Calculated properties

1. H2O adsorbed at the Ru/Si-terminated (110) face of CsCl-type RuSi: detailed balance with unit sticking on optB88-vdW//rev-vdW-DF2 (remark: the same calculation in rev-vdW-DF2 missed its lab check on binding energies) log10 of the desorption rate constant in s⁻¹ (200 °C) 10.9, log10 of the desorption rate constant in s⁻¹ (300 °C) 11.5, log10 of the desorption rate constant in s⁻¹ (400 °C) 11.9
2. the gas-phase ligand exchange TiCl4 + AlI3 → TiCl3I + AlClI2: collision-limit rate theory on PBE0-D3(BJ)//ωB97X-D3(BJ) (remark: not checked against measurements; no saddle was found, and the real rate may be far lower) log10 of an upper bound on the rate constant in cm³ molecule⁻¹ s⁻¹ (100 °C, high-pressure limit) -9.8, log10 of an upper bound on the rate constant in cm³ molecule⁻¹ s⁻¹ (200 °C, high-pressure limit) -9.7, log10 of an upper bound on the rate constant in cm³ molecule⁻¹ s⁻¹ (300 °C, high-pressure limit) -9.7, log10 of an upper bound on the rate constant in cm³ molecule⁻¹ s⁻¹ (400 °C, high-pressure limit) -9.6
3. a-InGaZnO4 with OH coverage of 6.9 nm⁻², surface O atom (bonded to Cl of the adsorbate; accepting an H bond from O; 1.5 Å above the adsorbate-free surface's top heavy atom) beside reacted ClF3 (split into ClF2O (with O from the slab, on In) and F (on In)), adsorbed at a surface density of 0.86 × 10¹⁴ per cm²: r2SCAN ΔSCF on r2SCAN+rVV10 geometries (remark: its lab check passed, but had no case like this; one small patch, and a learned potential made the glass; the surface is metastable, as it has a lower form; other products may be lower) initial-state part of the O 1s shift (relative to the substrate's own line) 1.70 eV
4. gas-phase dissociative ionization e⁻ + MeC≡CMe → CH3CCCH2 + H⁺ + 2 e⁻, parent molecule: 2-butyne: B2GP-PLYP-D3(BJ)//ωB97X-D3(BJ) (remark: this method's mean absolute error is over its lab check's limit) thermochemical threshold energy at 0 K 17.36 eV
5. amorphous silicon oxyfluoride (SiOF) whose F atomic fraction is 7% (represented by Si36F8O68), reaction Si-F + H2O → Si-OH + HF of one molecule with one Si-F bond, scissile bond 1.58 Å, one site picked for a low-lying TS, Si reaction center bound to 1 F and 3 O, departing F bound to 1 Si: r2SCAN+rVV10 (remark: this method missed its lab check on reaction energies; the glass is a bond-switching model) free energy of reaction (each gas at 1 bar, with the by-product removed to the gas, 25 °C) 0.33 eV, free energy of reaction (each gas at 1 bar, with the by-product removed to the gas, 400 °C) 0.37 eV, free energy of reaction (each gas at 1 bar, with the by-product removed to the gas, 900 °C) 0.41 eV
6. aqueous cleavage of the Si-H bond of Si(SiH3)(PH2)(OH)-H (a cluster model of silicon with phosphorus) by HF, explicit solvation by 3 further H2O, 1 mol dm⁻³ etchant, by an associative mechanism: PBE0-D3(BJ)/SMD//B3LYP-D4 (remark: this method missed its lab check; the change with temperature is unreliable) log10 of the Eyring rate per bond in s⁻¹ (80 °C, 1 mol/L of etchant) 3.0
7. ligand detachment step on Mo(110) (Mo((CH3)3CN)(N(CH3)2)* → (CH3)3CN* + Mo(N(CH3)2)*): r2SCAN+rVV10//rev-vdW-DF2 (remark: the same calculation in rev-vdW-DF2 missed its lab check; no saddle was found on the path) energy of the proposed path's top above the adsorbed reactant 0.24 eV
8. osmium (No. 194), neutral single vacancy (V_Os): r²SCAN (remark: not checked against measurements) defect formation energy 3.33 eV
9. amorphous HfO2 with 6.7×10¹⁴ OH/cm², reaction [CH3S]* + Hf(NMe2)4 → NMe2* + [CH3S]Hf(NMe2)3 (Hf(NMe2)4 = tetrakis(dimethylamido)hafnium) at a full inhibitor layer of methanethiol (bound by MeSH + OH* → CH3S* + H2O; 3.3 per nm²), less one molecule per cell,, 1.19 nm² surface unit cell: rev-vdW-DF2//r2SCAN+rVV10 (remark: not checked against measurements; from a constrained structure, not a true saddle; one patch of a glass that a learned potential made; the products lie above the transition state) transition-state energy (relative to the separated reactants) -0.48 eV
10. α-quartz SiO2 (P3221), Pd on Si's site, in its lowest form at each charge: HSE06 (remark: the spin is unsure; the supercell may bias an open shell's anisotropy; not checked against measurements) lowest principal value of the elastic dipole (positive if it expands the crystal) (charge 0) -6.6 eV, middle principal value of the elastic dipole (positive if it expands the crystal) (charge 0) 3.8 eV, highest principal value of the elastic dipole (positive if it expands the crystal) (charge 0) 6.6 eV
11. amorphous Si3N4 with 4.3×10¹⁴ cm⁻² NH2 and 4.3×10¹⁴ cm⁻² NH, tetrakis(dimethylamido)molybdenum adsorbed, 1.16 nm² surface unit cell: HSE06-D3(BJ)//r2SCAN+rVV10 (remark: not checked against measurements; one patch of a glass that a learned potential made; the reference surface relaxed to a lower form; the slab has a lower form) molecular adsorption energy (negative if bound) -0.99 eV
12. nonpolar orthorhombic Pbcn polymorph of HfO2 in which Sc occupies 12.5% of the metal positions and F occupies 6.25% of the anion positions, relaxed lattice parameters and positions (zero stress), one Hf28Sc4O60F4 SQS, no configurational averaging: r²SCAN (remark: not checked against measurements) energy relative to the polar Pca21 phase 28.3 meV per formula unit
13. amorphous HfO2 MIM capacitor with Ru(0001) electrodes, O atom (bonded to 3 Hf at 2.02 to 2.15 Å; 1.6 Å from the defect's centre; 3.1 Å into the amorphous HfO2 from the electrode's outer plane) at an O vacancy (2.2 Å into the amorphous HfO2 from the electrode's outer plane) in a stack: LAK ΔSCF on r2SCAN geometries (remark: atoms' shifts narrowly missed their lab check; one small model of the interface; the stack has a lower, rebuilt form; includes a wider rearrangement of the stack) core-level O 1s binding-energy shift (relative to the same atom without the defect) -0.30 eV
14. SiH2Br on Si-terminated NbSi2(10-12): rev-vdW-DF2 (remark: some starts fell apart, so it may be short-lived) net Bader charge on the adsorbate -0.55 e, work function change on adsorption (one adsorbate per 1.53 nm²) 0.07 eV, highest harmonic wavenumber of the adsorbate 1446 cm-1
15. gaseous Fe(C4H6)(CO)⁻, quartet, anion of: (butadiene)(carbonyl)iron: ωB97X-D3(BJ) Hirshfeld charge on the Fe atom 0.03 e, Hirshfeld charge on the butadiene ligand -0.72 e, Hirshfeld charge on the carbonyl ligand -0.31 e, Hirshfeld spin population on the Fe atom 3.02, Hirshfeld spin population on the butadiene ligand 0.18, Hirshfeld spin population on the carbonyl ligand -0.19
16. non-crystalline In-Ga oxide of metal composition In:Ga = 1:1, O atom (bonded to 3 In and 1 Ga; to 2 In and 1 Ga without the defect; 3.97 Å from the defect) at an O vacancy holding one H (charge +1; as H on metal; the missing O was bonded to 2 In and 1 Ga; nearest metals In at 1.8 Å, In at 2.0 Å, Ga at 2.8 Å, In at 3.6 Å and Ga at 3.7 Å): HSE06 on r2SCAN geometries (remark: such values missed their lab check; a learned potential made the glass; includes a lasting rearrangement of the glass) quadrupole coupling C_Q of ¹⁷O -2.32 MHz
17. H–Si(100)(2×1) with one Si–H bond per dimer atom, band of the twist of CH2 bonded to C and Si (mixed with the rock of CH3 bonded to C; the higher in wavenumber of 2 such; one mode per cell) at the reacting site after the step Si-H* + Si(nPr)(OMe)3 → Si-Si(nPr)(OMe)2* + MeOH, 1.2 nm² supercell: PBEsol (remark: the product may have lower forms) harmonic wavenumber 1172 cm-1
18. beta-Ga2O3 (C2/m), vacancy of O, on the O site with 3 Ga neighbours at a mean 1.91 Å, net spin 1 μB at charge +1 and 0 μB at charge 0, in a metastable form at charge 0: DD-r2SCAN (remark: one charge is never the lowest (negative U); the host also self-traps holes; such values missed their lab check) vertical emission energy if radiative (hole capture at charge 0) 2.18 eV, vertical photoionization energy (hole release from charge +1) 4.92 eV
19. GeH2(NCO)⁺ formation from gaseous GeH3(NCO)⁺ by neutral loss of H: ωB97M-V//ωB97X-D3(BJ) (remark: not checked against measurements) dissociation energy at 0 K 0.87 eV
20. monoclinic HfO2(001) between TaN(001) electrodes, O atom (bonded to 3 Hf at 2.00 to 2.12 Å; 3.4 Å into the monoclinic HfO2(001) from the electrode's outer plane) in a stack: LAK ΔSCF on r2SCAN geometries (remark: atoms' shifts narrowly missed their lab check; one small model of the interface; the stack has a lower, rebuilt form; the shift's zero is unsure by a few tenths of an eV) core-level O 1s binding-energy shift (relative to the mean line 3 to 5.5 Å from the metal in the monoclinic HfO2(001)) -0.41 eV
21. H-terminated 4H-SiC(0001) (one H per surface Si atom), band of the rock of CH3 bonded to Si (the 2nd highest in wavenumber of 3 such; 2 modes per cell) at the reacting site after the step Si-H* + SiMe3(NMe2) → Si-SiMe3* + HNMe2, 1.0 nm² supercell: PBEsol (remark: not checked against measurements; the product may have lower forms) infrared intensity (per cell, field normal to the surface) 0.0 km/mol
22. interstitial Al in amorphous GeO2, q = +1, mean over supercells: r²SCAN (remark: a learned potential made the glass) Bader charge of Al (at the transition state of migration) 2.57 e, net spin moment (at the transition state of migration) 0 μB, distance from Al to its nearest atom (at the transition state of migration) 1.71 Å, strain energy of the glass (at the transition state of migration) 9.04 eV
23. the gas-phase ion-pair formation e⁻ + CFClBr2 → CFBr2⁺ + Cl⁻ + e⁻: r2SCAN-D4//ωB97X-D3(BJ) (remark: not checked against measurements) thermochemical threshold energy at 0 K 7.48 eV
24. CNH2 on Si-terminated Mo3Si(110): RPBE//rev-vdW-DF2 (remark: the same calculation in rev-vdW-DF2 missed its lab check) formation energy (against CH4(g), NH3(g) and H2(g)) 2.25 eV
25. moly disilicide (No. 139), random distribution of molybdenum vacancies, 5.8 defects per 100 lattice sites, i.e. 17% of the Mo sublattice: r2SCAN on PBEsol geometries density of states at the Fermi level 0.097 states/(eV atom)
26. the aqueous cleavage of the Si-Si bond of SiH(OSiH3)(SiH3)-SiH3 (a cluster model of silicon's native oxide) by HF2⁻, 3 further explicit waters, etchant at 1 mol/L, associative path: PBE0-D3(BJ)/SMD//B3LYP-D4 (remark: this method missed its lab check; rough, as its top isn't a saddle) Gibbs energy barrier at 25 °C (largest rise from the reactants or any minimum reached first) 85.9 kJ/mol, log10 of the Eyring rate per bond in s⁻¹ (25 °C, 1 mol/L of etchant) -2.3
27. gas-phase ion-pair formation e⁻ + GaH3(NMe3) → GaH3⁻ + NMe3⁺ + e⁻: r2SCAN-D4//ωB97X-D3(BJ) (remark: not checked against measurements) thermochemical threshold energy at 0 K 8.13 eV
28. attack of aqueous OH⁻ on the SiGe cluster model Ge(GeH3)(SiH3)(OH)-GeH3 with cleavage of the Ge–Ge bond, explicit solvation by 3 further H2O, 1 mol dm⁻³ etchant, by an associative mechanism: LC-ωPBE-D3(BJ)/SMD//B3LYP-D4 (remark: this method missed its lab check; ωB97M-V's barriers for Ge and SiGe are far above those from measured etch rates) Gibbs energy barrier at 25 °C (largest rise from the reactants or any minimum reached first) 92.5 kJ/mol, log10 of the Eyring rate per bond in s⁻¹ (25 °C, 1 mol/L of etchant) -3.4
29. RhF* → Rh* + F* on the Si-terminated (011) facet of RhSi (MnP structure type, axes b < a < c): harmonic transition-state theory on optB88-vdW//rev-vdW-DF2 (remark: the same calculation in rev-vdW-DF2 missed its lab check on barriers) log10 of the backward rate constant in s⁻¹ (300 °C, per site at unit coverages) 3.6
30. magnesium-doped TiO2 in the rutile phase (1 Mg replacing Ti, 1 Mg interstitial, 16-f.u. cell), lowest in energy of the arrangements tried, relaxed to σ_ij = 0, Cm space group: DD-PBE0 on r2SCAN+rVV10 geometries (remark: not checked against measurements; the rutile cell can't hold a distortion that may lower it) calculated band gap 3.45 eV
31. aluminium nitride, Ge on the Al site (Ge_Al), charge state -1, free-carrier scattering neglected, defect concentration 1 × 10²⁰ cm⁻³, directionally averaged: r2SCAN + T-matrix and Boltzmann transport (remark: this method missed its lab check on dopants that give free carriers; the defect's scattering is probably a little low) lattice thermal conductivity at 200 K 139 W/(m K), lattice thermal conductivity at 400 K 87.3 W/(m K), lattice thermal conductivity at 600 K 66.1 W/(m K)
32. short-circuited Pt/PbTiO3/Pt heterostructure (tetragonal P4mm film, all layers (001)-oriented), 17 cation planes thick, ending in TiO2, fcc Pt strained to fit the film, abrupt single-domain model, with Sn in place of all the outermost cations at its top interface, polarized away from the top interface, planes counted from the interface that the polarization points away from: r2SCAN+rVV10 (remark: not checked against measurements) density of states at the Fermi level in cation plane 13 0.00070 per eV per cation, density of states at the Fermi level in cation plane 14 0.00077 per eV per cation, density of states at the Fermi level in cation plane 15 0.022 per eV per cation, density of states at the Fermi level in cation plane 16 0.042 per eV per cation, density of states at the Fermi level in cation plane 17 0.29 per eV per cation